Computed values

GeSc$_{2}$SeTe$_{3}$, atomically thin sheet by PBE (remark: doubtful) → work function 4.6 eV